Computed values

Calculations on intermetallic TiRhGa (#194) with r²SCAN+rVV10 yield a largest atomic moment of 0.32 μB, a magnetisation of 0.00 T, a size of the spin polarisation at Fermi level of 0.0 % and a lead of parallel spins over the best other order of -11 meV per magnetic atom.